First-principles data

r²SCAN run on Ta4WMo5 (P4/mmm) finished: mean Bader charge on tantalum atoms = 0.58 e, mean Bader charge on tungsten atoms = -0.11 e, mean Bader charge on molybdenum atoms = -0.44 e